CuBO2 (I-42d) / DFT (r2SCAN) / quadrupole coupling size (B): 0.076 MHz / highest NQR line (B): 0.038 MHz / field gradient Vzz (O): 9.09 ×10²¹ V/m² / field gradient's asymmetry (O): 0.63 / quadrupole coupling size (O): 5.63 MHz / highest NQR line (O): 1.58 MHz
AgPdZr (P63/mmc) / DFT (r2SCAN) / quadrupole coupling size (Pd): 77.2 MHz / highest NQR line (Pd): 23.2 MHz / field gradient Vzz (Ag): -1.84 ×10²¹ V/m² / field gradient's asymmetry (Ag): 0.00